DFT (r2SCAN) gives an In atom (bonded to 6 O; 3.95 Å from the defect) at an O vacancy (charge 0; the missing O was bonded to 4 In; nearest metals In at 1.9 Å, In at 2.1 Å, In at 2.3 Å, In at 2.8 Å and In at 3.9 Å) in a-In2O3 (remark: not checked against measurements; a learned potential made the glass; the structure isn't a minimum in HSE06; it may ionize in a larger cell; with the core hole its sign may differ) an initial-state In 1s binding-energy shift (relative to its element's mean in the defect-free film) of -0.45 eV and an initial-state In 1s binding-energy shift (relative to the same atom without the defect) of 0.12 eV.
BEEF-vdW on rev-vdW-DF2 geometries gives an ordered monolayer of the phosphonic acid C18H39O3P (R-PO(OH)2 → RPO3H* + ½ H2, R = octadecyl) on bare CoSi2(111), ending in a Si-Co-Si trilayer (coverage 4.1 molecules nm⁻², 2 per surface cell) (remark: not checked against measurements) a work function of the uncoated surface of 5.37 eV.
HISS predicts that an interstitial O2 molecule in a-InGaZnO of composition In:Ga:Zn = 5:1:3 (at a site beside a void where it rests at charge 0 as a triplet O2 molecule, with O bonded to Zn at 2.18 Å, Zn at 2.28 Å, and O bonded to In at 2.60 Å) (remark: a learned potential made the glass; not checked against measurements, and a related check on crystals missed; one site in one model) has a transition level below conduction band (-1/-2) of 0.58 eV.
RPBE-D3(0) on r²SCAN+rVV10 geometries gives one F atom on suspended monolayer hexagonal BN with a 21.8° tilt boundary composed of pentagon and heptagon rings that has B–B bonds (relaxed defect has out-of-plane asymmetry, one face labeled upper, at the transition state for passing through it) (remark: bonds of the sheet break open) a net spin moment of 1 μB.
ωB97X-D3(BJ) gives the ligand redistribution ScBr3(g) + SiCl(CH3)3(g) → ScBr2Cl(g) + SiBr(CH3)3(g) an activation entropy at 298 K and 1 bar (from separated reactants, singlet path) of -173.1 J/(mol K) and a zero-point contribution to the activation enthalpy (from separated reactants, singlet path) of 3.3 kJ/mol.
harmonic transition-state theory on RPBE//rev-vdW-DF2 gives the transfer of one chlorine atom from SiH3Cl* to the surface, leaving SiH3*, on NiSi(111) (Ni/Si-terminated, 1.7 preadsorbed CH2CHCH2/nm²) (surface cell area 1.16 nm²) a log10 of the backward rate constant in s⁻¹ (300 °C, per site at unit coverages) of -2.6 and a log10 of the reaction probability per collision from the gas (300 °C, if the layer doesn't block it) of -8.7.
HISS predicts that a vacancy of C next to a vacancy of C in C (Fd-3m) (net spin 1 μB at charge -1 and 0 μB at charge -2) (remark: the spin is unsure; may be a broken-symmetry spin state) has a mass-weighted displacement ΔQ between the charge states (-1/-2) of 0.35 amu^½ Å and a largest displacement of an atom between the charge states (-1/-2) of 0.06 Å.
r²SCAN ΔSCF predicts that an O atom (of a hydroxyl; neighbours In at 2.22 Å (which has 5 O), Ga at 2.22 Å (6 O), In at 2.43 Å (6 O); H at 0.971 Å; 0.97 Å from the defect) at interstitial H (charge +1; as a hydroxyl; nearest metals In at 2.6 Å, Ga at 2.6 Å, In at 2.7 Å, In at 2.8 Å and In at 3.5 Å) in amorphous indium gallium oxide with an atomic In:Ga ratio of 2:1 (remark: a learned potential made the glass; without the cell's charged background, about 0.2 eV higher per unit of positive charge) has a core-level O 1s binding-energy shift (relative to its element's mean in the defect-free film) of 1.64 eV.
optB88-vdW//rev-vdW-DF2 gives the reaction Mo((CH3)3CN)(N(CH3)2)2* → Mo((CH3)3CN)(N(CH3)2)* + N(CH3)2* on Si-terminated Mo5Si3(110) (remark: this method puts whole depositions too far uphill; a ligand is bound by another atom than usual) a reaction energy (each species adsorbed separately) of -1.26 eV.
rev-vdW-DF2//r²SCAN+rVV10 predicts that the reaction I* + H* → HI(g) (recombinative desorption) at an adatom and the nearest rest atom (Ge-I and Ge-H) on otherwise clean 2×2 adatom reconstruction of Si(111) (1.54 nm² surface cell) (remark: not checked against measurements) has a reaction energy (to the separated products) of 1.65 eV.
r²SCAN ΔSCF on HSE06 geometries predicts that an added O atom (bonded to 1 H at 0.96 Å and 1 Si at 1.64 Å with an angle of 119°; 0.4 Å into the amorphous SiO2 from the Si0.75Ge0.25/SiO2 interface at the channel's upper face) at a Si dangling bond (backed by one Ge, one O and one Si) with added OH (charge 0; 0.2 Å into the amorphous SiO2 from the Si0.75Ge0.25/SiO2 interface at the channel's upper face) in a stack of HfO2/SiO2/Si0.75Ge0.25(001) (channel strained to Si) (remark: atoms' shifts narrowly missed their lab check; one small model of the interface; the alloy is an ordered stand-in) has a core-level O 1s binding-energy shift (relative to the mean line inside the amorphous SiO2 on the channel's upper face without the defect) of -0.52 eV.
HSE06 on r²SCAN geometries gives an O atom (neighbours Zn at 1.90 Å (which has 2 O), Zn at 2.00 Å (4 O), Zn at 2.07 Å (4 O), In at 2.12 Å (5 O); 2.78 Å from the defect) at an O vacancy holding one H (charge 0; as H on metal; the missing O was bonded to 1 In and 3 Zn; nearest metals Zn at 2.0 Å, Zn at 2.3 Å, Zn at 2.3 Å, In at 2.4 Å and Zn at 2.7 Å) in amorphous In-Zn oxide (In:Zn = 1:2) (remark: not checked against measurements; a learned potential made the glass; it may ionize in a larger cell; this form is never the stable one in HSE06) an isotropic ¹⁷O hyperfine coupling of -77.0 MHz, a principal ¹⁷O hyperfine value (smallest in size) of -62.0 MHz, a principal ¹⁷O hyperfine value (middle in size) of -63.0 MHz and a principal ¹⁷O hyperfine value (largest in size) of -105 MHz.